First-principles data

Task: estimate the r2SCAN on r2SCAN+rVV10 geometries result for a freestanding (010)-oriented HfO₂ thin film 6 cation layers thick, cut from the ferroelectric orthorhombic Pca2_1 phase (polar axis c, 2×1 cell, bare, doped with 2 Al for Hf and 1 O vacancy per 53 Å² cell, dopants in the outermost cation layer at the face with the higher vacuum level before doping) (remark: not checked against measurements).
Answer: dissolution energy of α-Al₂O₃ in the host, with monoclinic HfO₂ expelled 0.128 eV per Al and dopant-induced change in the vacuum energy difference across the slab (surface with higher E_vac before doping minus the opposite surface) -0.27 eV